{"compound": "Ga₁₅Sn₈IrO₄₀", "space_group": "Pm, monoclinic", "method": "r²SCANh", "calculated SOC-corrected band gap [eV]": 1.32, "crystallographic density D_x [g cm⁻³]": 6.20, "energy relative to competing phases [meV per atom]": 102}